When an intermediate of the gas-phase ligand exchange Rh(C2H4)2(acac) + Al(CH3)3 → Rh(C2H4)2(CH3) + Al(acac)(CH3)2 (singlet, with both the old and the new bonds; acac: acetylacetonate) is calculated with ωB97X-D3(BJ), the r(Rh–O) of the scissile bond is 2.09 Å, the rhodium-oxygen bond order from Mayer analysis for the bond that the reaction breaks is 0.28, the r(Al–C) of the scissile bond is 2.25 Å, the aluminum-carbon bond order from Mayer analysis for the bond that the reaction breaks is 0.44, the distance between the Rh and C atoms that become bonded in the reaction is 2.13 Å and the Mayer bond order of the Rh–C bond formed in the reaction is 0.70. We ran DFT-r2SCAN on titanium disilicide in Fddd (C54 structure, axes b < a < c, in compression along [010], other stresses relaxed) and found that its lateral strain ε$_{lat}$ parallel to [100] at 12% axial shortening is 2.5 %. We ran DFT-PBEsol on a single Ta adatom on monolayer h-BN (prior to any reaction with the substrate) (remark: the same calculation in r2SCAN+rVV10 missed its lab check) and found that its energy gain on adsorption of an isolated atom, E(slab) + E(free atom) − E(adatom/slab) is 0.96 eV. When attack of H$_2$O$_2$ on the oxidized zirconium nitride surface model Zr(OH)$_3$-NHZr(OH)$_3$ in water that cleaves Zr–N and leaves O–O intact (with 3 extra explicit water molecules and 1 M etchant, route where the new group first attaches to the metal) is calculated with LC-ωPBE-D3(BJ)/SMD//B3LYP-D4 (remark: this method missed its lab check; includes the metal's uptake of water; the metal may hold too few waters; forms with a further bridge, which can be much lower, were left out), the ΔG$_{RC}$ relative to isolated reactants (T = 25 °C) is -130.2 kJ/mol, the Gibbs free energy of the first intermediate (bond intact, new non-water ligand on the metal) relative to the separated reactants at 25 °C is -142.6 kJ/mol, the Gibbs free energy of TS2 (2 H transfers) relative to the separated reactants at 25 °C is -90.8 kJ/mol, the free energy of intermediate 2, with the bond unbroken and a new non-aqua ligand on the metal centre, relative to the isolated reactants at 25 °C is -151.2 kJ/mol, the free-energy change from the separated reactants to the third intermediate at 25 °C (scissile bond intact, incoming non-water group coordinated to the metal) is -154.7 kJ/mol and the Gibbs energy ΔG of the post-reactive complex relative to the reactants at infinite separation (25 °C) is -193.7 kJ/mol.